Within r2SCAN+rVV10, Ti2N(110) (P4_2/mnm) on a MgO(100) (Fm-3m) substrate (remark: this method failed a lab check: work of separation) is found to have a work of separation of 1.83 J/m². Within r2SCAN+rVV10, SnSb2Te4(0001) (R-3m) on a Te(10-10) (P3_121) substrate is found to have a work of separation of 0.245 J/m², a shortest distance across of 3.50 Å and an interface dipole of -0.0314 eV. Within r2SCAN+rVV10, Ru(0001) (P6_3/mmc) on a Ta2N(0001) (P-31m) substrate is found to have a work of separation of 6.30 J/m², a shortest distance across of 2.49 Å and a contact potential of 0.292 eV. WC(10-10) (P-6m2) on a Nb3Pt(110) (Pm-3n) substrate was studied in r2SCAN+rVV10, where its work of separation equals 5.48 J/m², its shortest distance across equals 2.06 Å and its contact potential equals 1.31 eV. BAs(111)B (F-43m) on a ZrSiO4(100) (I4_1/amd) substrate was studied in r2SCAN+rVV10, where its work of separation equals 0.919 J/m², its shortest distance across equals 1.35 Å and its interface dipole equals 1.20 eV. a β-Al0.25In0.5Ga1.25O3/β-Al1.5In0.25Ga0.25O3 heterostructure, pseudomorphic on β-Ga2O3(010) was studied in a dielectric-dependent hybrid + SOC, where its electron barrier from the first layer into the second equals 1.30 eV, its calculated first layer's gap equals 4.58 eV and its calculated second layer's gap equals 6.18 eV. Within r2SCAN+rVV10 with HSE06 band edges, CaF2(110) (Fm-3m)/GdAlO3(001) (Pnma) (remark: 4f levels left out) is found to have a valence offset (film less substrate) of -2.90 eV and a conduction offset (film less substrate) of -0.241 eV. Nb2B3(010) (Cmcm) on a HfO2(11-1) (P2_1/c) substrate was studied in r2SCAN+rVV10, where its shortest distance across equals 2.18 Å and its interface dipole equals 0.235 eV.